| Crystal | Symmetry | System | Theory | Remark | Result |
|---|---|---|---|---|---|
| SiF2 adsorbed on monolayer MoS2 (freestanding) | - | non-dissociative adsorption, θ = 0.72 nm⁻² | HSE06-D3//r²SCAN+rVV10 | not checked against measurements | adsorption energy (negative if bound) -0.51 eV |
| gas-phase reaction CH3C(O)OH + cyclo[NHSiH2NHSiH2] → CH3C(O)OSiH2NHSiH2NH2 | - | second reactant: a molecular model of a silazane ring of two Si; surface modeled: silicon nitride | ωB97M-V//ωB97X-D3(BJ) | not checked against measurements; a structure keeps a stray imaginary mode | reaction enthalpy at 298 K -141.1 kJ/mol; Gibbs energy of reaction at 100 °C and 1 bar -85.4 kJ/mol; Gibbs energy of reaction at 200 °C and 1 bar -69.9 kJ/mol; Gibbs energy of reaction at 300 °C and 1 bar -54.6 kJ/mol; Gibbs energy of reaction at 400 °C and 1 bar -39.4 kJ/mol |
| the reaction Co(Cp)* → Co(cyclo[CCHCHCHCH])* + H* on Si-terminated CoSi2(111) precovered with 2.0 Co(Cp) per nm² | - | 1.49 nm² cell | rev-vdW-DF2 | this method missed its lab check on clean surfaces' barriers; only an estimate, as no saddle converged | activation barrier from the adsorbed reactant 1.85 eV; reverse activation barrier from the separately adsorbed products 1.44 eV |
| [010]-tilt symmetric (301) grain boundary in MoSi2 (C11b structure) | - | - | r2SCAN | - | shortest Mo-Mo distance 3.03 Å; shortest Mo-Si distance 2.40 Å; shortest Si-Si distance 2.23 Å |
| gas-phase reaction WOCl4 + H2O → WOCl3(OH) + HCl | - | - | ωB97M-V//PBE0-D3(BJ) | not checked against measurements; the barrier from the reactants' complex may be much higher | activation enthalpy at 298 K (one step, from separated reactants) 17.2 kJ/mol; Gibbs energy of activation at 298 K and 1 bar (one step, from separated reactants) 60 kJ/mol; Gibbs energy of activation at 500 K and 1 bar (one step, from separated reactants) 89 kJ/mol; Gibbs energy of activation at 700 K and 1 bar (one step, from separated reactants) 118 kJ/mol |
| gas-phase dissociative ionization e⁻ + HfCp2(NH2) → HfCp2⁺ + NH2 + 2 e⁻ | - | - | PBE0-D3(BJ)//ωB97X-D3(BJ) | not checked against measurements | thermochemical threshold energy at 0 K 9.74 eV |
| bare (100) face of TiN | - | surface Ti atom (bonded to 5 N, and to C of the adsorbate; 0.1 Å above the adsorbate-free surface's top heavy atom) beside intact adsorbed W(CO)6, surface coverage 0.86 nm⁻² | r²SCAN ΔSCF on r²SCAN+rVV10 geometries | its lab check passed, but had no case like this | core-level Ti 2p3/2 binding-energy shift (relative to the substrate's own line) -0.03 eV; initial-state part of the Ti 2p3/2 shift (relative to the substrate's own line) -0.05 eV; final-state (screening) part of the Ti 2p3/2 shift (relative to the substrate's own line) 0.02 eV |
| single magnesium adatom on the clean (001) face of tetragonal W2N isostructural with β-Mo2N | - | - | rev-vdW-DF2 | the surface is metastable, as it has a lower form | distance to the nearest W atom (at its lowest site) 2.91 Å; height above the clean surface's outermost atom (at its lowest site) 1.74 Å; Bader charge (at its lowest site) 0.98 e; magnitude of its Hirshfeld spin moment (at its lowest site) 0.00 μB |
| ZnInGaO4 | R3m | substitutional La on the Zn site, ordered structure, charge state +1, phonon-carrier scattering neglected, defect concentration 1×10²⁰ cm⁻³, directionally averaged | HSE06 (partly with r²SCAN force constants) + T-matrix and Boltzmann transport | the same calculation in r2SCAN missed its lab check on dopants that give free carriers; the defect's scattering is probably a little low; the real, disordered material conducts heat much less well | lattice thermal conductivity at 300 K (with only the defect's force-constant change) 16.9 W/(m K) |
| θ-TaN | P-6m2 | substitutional Pd on the Ta site | PBEsol | not checked against measurements | relaxation volume 0.9 Å³; slope of the formation energy with tensile biaxial strain in the (001) plane -112 meV/%; slope of the formation energy with tensile strain under uniaxial stress along [100] -40 meV/% |
| amorphous 2:3:1 indium-gallium-zinc oxide | - | O atom (neighbours Zn at 1.87 Å (which has 3 O), In at 2.15 Å (5 O), In at 2.20 Å (6 O); 2.97 Å from the defect) at an O vacancy holding one H (charge 0; as H on metal; the missing O was bonded to 2 Ga and 1 Zn; nearest metals Zn at 2.1 Å, In at 2.1 Å, In at 2.5 Å, Ga at 3.2 Å and Ga at 3.6 Å) | HSE06 on r²SCAN geometries | not checked against measurements; a learned potential made the glass; this form is never the stable one in HSE06 | isotropic ¹⁷O hyperfine coupling -87.0 MHz; principal ¹⁷O hyperfine value (smallest in size) -69.0 MHz; principal ¹⁷O hyperfine value (middle in size) -70.0 MHz; principal ¹⁷O hyperfine value (largest in size) -121 MHz |
| hydroxylated α-Al2O3(0001), with 15.3 bridging OH per nm² | - | Cl atom (in Cl3HMoO; bonded to Mo; one of 3 alike) of the adsorbed product of the step O-MoCl4* + H2O → O-MoCl3(OH)* + HCl (earlier: MoCl5 binds at O-H and loses Cl as HCl), coverage 0.73 per nm² | HSE06 ΔSCF on r²SCAN+rVV10 geometries | not checked against measurements; the product may have lower forms | core-level Cl 2p3/2 binding-energy shift (relative to Cl bonded to H in gaseous HCl) -4.59 eV |
| corundum-type Ga2O3 | - | interstitial Co | DD-RSH-CAM | - | distance from the Co atom to its nearest neighbour, O (charge +4) 1.85 Å; distance from the Co atom to its nearest neighbour, O (charge +3) 1.95 Å; distance from the Co atom to its nearest neighbour, O (charge +2) 2.03 Å; distance from the Co atom to its nearest neighbour, O (charge +1) 2.10 Å |
| exchange reaction Ta(CH3)3Cl2(g) + Si2H6(g) → TaH(CH3)3Cl(g) + SiH3SiH2Cl(g) | - | - | ωB97M-V//ωB97X-D3(BJ) | not checked against measurements | reaction enthalpy at 298 K 93.2 kJ/mol; Gibbs energy of reaction at 100 °C and 1 bar 84.1 kJ/mol; Gibbs energy of reaction at 200 °C and 1 bar 80.8 kJ/mol; Gibbs energy of reaction at 300 °C and 1 bar 77.3 kJ/mol; Gibbs energy of reaction at 400 °C and 1 bar 73.7 kJ/mol |
| cuprite Cu2O | - | substitutional Cl on the O site next to interstitial H, most stable configuration of each charge state | DD-r²SCAN | the supercell may bias an open shell's anisotropy; not checked against measurements | lowest principal value of the elastic dipole (positive if it expands the crystal) (charge -1, Fermi level at the valence band top) -5.6 eV; middle principal value of the elastic dipole (positive if it expands the crystal) (charge -1, Fermi level at the valence band top) -2.2 eV; highest principal value of the elastic dipole (positive if it expands the crystal) (charge -1, Fermi level at the valence band top) 2.5 eV |
| Mo(110) with a terrace Cl density of 5.4 per nm² | - | etch step *MoCl2 + *Cl → MoCl3(g) (the Mo is an adatom, and takes Cl from the terrace), surface unit cell of 1.12 nm² | rev-vdW-DF2//r²SCAN+rVV10 | not checked against measurements; the open-shell product is less sure | reaction energy (to the separated products) 5.25 eV; desorption energy of the gaseous product (from its lowest adsorbed form found) 4.71 eV |
| aqueous-phase Si–N bond scission by F⁻/NH4⁺ in the SiN_x model cluster Si(NHSiH3)2F-NHSiH3 | - | with 3 extra water molecules treated explicitly, 1 mol L⁻¹ preassembled etchant, via an associative pathway | r²SCAN-D4/SMD//B3LYP-D4 | this method missed its lab check; ωB97M-V's Si-N barriers are far below those from measured etch rates | Gibbs energy barrier at 25 °C (largest rise from the reactants or any minimum reached first) 38.9 kJ/mol; log10 of the Eyring rate per bond in s⁻¹ (25 °C, 1 mol/L of preassociated etchant) 6.0 |
| cleavage of the Ge–Ge bond in GeH(GeH3)2-GeH3 (Ge cluster model) by F⁻ in aqueous solution | - | direct reaction in 1 M etchant without forming an adduct, 3 extra explicit solvent waters | r²SCAN-D4/SMD//B3LYP-D4 | this method missed its lab check; ωB97M-V's barriers for Ge and SiGe are far above those from measured etch rates | Gibbs energy barrier at 25 °C (largest rise from the reactants or any minimum reached first) 149.6 kJ/mol; log10 of the Eyring rate per bond in s⁻¹ (25 °C, 1 mol/L of etchant) -13.4 |
| aqueous-phase [Si(C2O4)2(OH)(H2O)]− | - | octahedral, singlet, ligand bound by 4 carboxyl O; ligand, in any protonation state: oxalate | ωB97M-V/SMD//B3LYP-D4 with no outer waters | - | intrinsic atomic orbital charge on Si 1.86 e; mean intrinsic atomic orbital charge per oxalate ligand -1.29 e; intrinsic atomic orbital charge on the hydroxide ligand -0.53 e; intrinsic atomic orbital charge on the water ligand 0.25 e; intrinsic atomic orbital charge on the most positive H 0.458 e |
| diamond cubic Si | - | interstitial vanadium, most stable configuration of each charge state | DD-r²SCAN | the spin is unsure | isotropic principal value of the elastic dipole (positive if it expands the crystal) (charge 0) 2.7 eV |
| otherwise clean Si(001)-(2×1) with one Ge substituent in the nearest equivalent top site unbonded to the site | - | reaction SiH2Cl* → SiHCl* + H* (decomposition of an adsorbed fragment; the group's H moves to a surface Si atom that is three or more bonds from its site, and its Si atom bonds to a surface Ge atom that is two bonds from its site) at the two atoms of one dimer (Si-SiH2Cl and Si-Cl), surface cell area 2.36 nm² | transition-state theory on rev-vdW-DF2//r²SCAN+rVV10 | r2SCAN+rVV10 missed its lab check on barriers; a bare dimer is flat rather than buckled in some state; a spin crossing wasn't calculated; a structure isn't fully relaxed | log10 of the rate constant of crossing the barrier in s⁻¹ (400 °C) 6.2; log10 of the rate constant of crossing the barrier in s⁻¹ (600 °C) 7.8; log10 of the rate constant of crossing the barrier in s⁻¹ (800 °C) 8.7; log10 of the rate constant of crossing the barrier in s⁻¹ (1000 °C) 9.4 |
| clean ruthenium (0001) versus OH-terminated amorphous SiO2 (4.1 OH/nm²) | - | initial uptake of tricarbonyl(1,3-cyclohexadiene)ruthenium after the inhibitor trimethoxy(propyl)silane (100 Pa; a layer with a one-molecule gap in each cell wherever it stays), p_precursor = 10 Pa | transition-state theory on r²SCAN+rVV10 (no better than guessing on published processes) | this method missed its lab check on sticking probabilities; first steps on ideal surfaces, not a film's selectivity; one patch of a glass that a learned potential made; the limits are for a further step that takes 1 s or no time; the slab has a lower form; this approach missed its lab check on selectivity; uptake on Ru(0001) may be too high; uptake on SiO2 may be too low | lower limit of log10 of the uptake rate on Ru(0001) over that on SiO2 (150 °C) 4.6; lower limit of log10 of the uptake rate on Ru(0001) over that on SiO2 (250 °C) 4.8; lower limit of log10 of the uptake rate on Ru(0001) over that on SiO2 (350 °C) 4.9; upper limit of log10 of the uptake rate on Ru(0001) over that on SiO2 (150 °C) 12.4; upper limit of log10 of the uptake rate on Ru(0001) over that on SiO2 (250 °C) 13.5; upper limit of log10 of the uptake rate on Ru(0001) over that on SiO2 (350 °C) 12.0 |
| gaseous WCl3 | - | - | PBE0-D3(BJ) | - | energy of the broken-symmetry doublet relative to the quartet 56.1 kJ/mol |
| the gas-phase dissociative ionization e⁻ + InMe3(NH3) → InMe3 + NH3⁺ + 2 e⁻ | - | - | r²SCAN-D4//ωB97X-D3(BJ) | not checked against measurements | thermochemical threshold energy at 0 K 10.58 eV |